Q: What does AM05 give for Ba2 Ca2 Ge1 S8 Si1 (space group Pm) (remark: doubtful: it includes the strain energy of another functional's geometry)?
A: The ΔE_mix vs. P21/m BaCaGeS₄ and P21/m BaCaSiS₄ is 0.913 meV/atom.